Compound  Space group  Case  Functional  Near-Fermi-level density of states (DOS, window half-width ≈ 0.4 eV) [states/eV per atom]
W3VS4Se4  Cm  neutral W vacancy (site 1 of 3), 24-atom cell  rVV10  0.489